Calculated properties

Calculations on Nb₂Ti₃N₅ (R3̄m, No. 166) with MACE-MPA-0 (machine-learned potential) (remark: without LO-TO splitting) yield a highest Γ-point phonon frequency of 556 cm⁻¹. Calculations on HgCr₂Ca₅ (Ibam, No. 72) with PBE yield a magnetic moment of 0.00 Bohr magnetons per atom. With PBEsol, we obtain for NiPdSi₂ (Pmn2₁, No. 31) an atomic volume of 13.2 A^3/atom. Calculations on NiCo₃Si₄ (R3, No. 146) with SevenNet-l3i5 (machine-learned potential) yield an atomic volume of 11.0 A^3/atom.